Simulation summary

Within detailed balance with unit sticking on r2SCAN+rVV10//rev-vdW-DF2, PF3 adsorbed on the Al/Co-terminated CoAl(110) surface (remark: the same calculation in rev-vdW-DF2 missed its lab check on binding energies; the slab's lower magnetic state isn't used) is found to have a log10 of the desorption rate constant in s⁻¹ at 200 °C of -7.7, a log10 of the desorption rate constant in s⁻¹ at 300 °C of -3.5 and a log10 of the desorption rate constant in s⁻¹ at 400 °C of -0.6. Within r2SCAN with semicore states, a Zn atom (bonded to 4 O at 1.85 to 2.08 Å) in amorphous InGaZnO4 quenched at 3 K/ps (pristine, quenched model 5) (remark: such values missed their lab check; a learned potential made the glass) is found to have a ⁶⁷Zn C_Q of -27.4 MHz. gaseous RhCp (name: (cyclopentadienyl)rhodium) was studied in ωB97M-V//ωB97X-D3(BJ), where its energy of the optimised cation relative to the vertically ionised molecule equals -0.21 eV and its energy change of the anion on relaxation from the neutral geometry equals -0.04 eV. Within HSE06 on r2SCAN+rVV10 geometries, tetragonal (P42/nmc) Hf0.5Zr0.5O2 with Ni on 6.25% of the cation sites and compensating vacancies on 3.12% of the O sites (stress-free, one quasi-random Hf15Zr15Ni2O62 cell) (remark: the same calculation in r2SCAN+rVV10 missed its lab check) is found to have a relative energy with respect to the ferroelectric Pca2_1 phase of 6.8 meV per formula unit. HBr(ads) on clean W(110) (coverage 0.88 per nm², reacted: split into Br (on W) and H (on W), 1 Br-H bond opened) was studied in r2SCAN+rVV10 (remark: this method missed its lab check; other products may be lower), where its energy of reactive adsorption from the gas phase, negative for exothermic adsorption equals -3.29 eV. As on O's site in α-TeO2 [P41212] was studied in r2SCAN, where its dNN(As–O) at q = +3 equals 1.78 Å, its off-centre displacement of the As atom at charge +3 equals 1.02 Å, its dNN(As–O) at q = +1 equals 1.90 Å, its off-centre displacement of the As atom at charge +1 equals 0.65 Å, its dNN(As–Te) at q = -1 equals 2.51 Å and its off-centre displacement of the As atom at charge -1 equals 0.59 Å. Within DD-r2SCAN + one-dimensional multiphonon theory with HSE06 coupling, a C interstitial in 4H-SiC (μ_tot(q = +1) = 1 μB, μ_tot(q = 0) = 2 μB) (remark: the spin is unsure; from an extrapolated curve; other routes probably dominate; such values missed their lab check badly, and real capture can be far faster) is found to have a direct multiphonon-emission cross section for conduction-band electron capture at 300 K, q = +1 of 2.1e-20 cm². Within rev-vdW-DF2//r2SCAN+rVV10, the reaction O-H* + SiHCl3 → O-SiHCl2* + HCl on amorphous SiO2 with 4.1×10¹⁴ OH/cm² (simulation cell cross-section 1.45 nm²) (remark: r2SCAN+rVV10 missed its lab check on barriers; one patch of a glass that a learned potential made; the reference surface relaxed to a lower form; the slab has a lower form) is found to have a ΔETS (vs. separated reactants) of 0.25 eV.